Calculated properties

Ag2InAlS2Se2 in P1 by DFT (r2SCAN) (remark: without LO-TO splitting) → highest phonon wavenumber at q = 0 (without LO–TO splitting) 421 1/cm
Sn3Zn2SeSTe3 in Cm by PET-MAD-S 1.6 (machine-learned potential) → lowest q = 0 optical phonon frequency ν_opt (minus sign if imaginary) 27.57 1/cm
Nb6CN5 in R32 by hybrid DFT (HSE06) → volume 10.7 Å^3/atom
RuSn4P4 in P1 by rev-vdW-DF2 → average electron effective mass 0.23 m_0
Pt6AuSb in Fm-3m by PET-OMat-S (machine-learned potential) → ΔH_f -0.10 eV per atom
SnMoS3Te in P3m1 by r²SCAN+rVV10 → volume 23.3 Å^3/atom
Zr3HfZn4 in P4/mmm by vdW-DF3-opt1 → ΔH_f -0.29 eV per atom
V3ZrS5Te3 in P3m1 by DFT-LDA → near-Fermi-level density of states (DOS, window half-width ≈ 0.4 eV) 0.790 states/eV per atom, electron spin polarization in an energy window around E_F 40.82 %, largest atomic spin magnetic moment 1.127 Bohr magnetons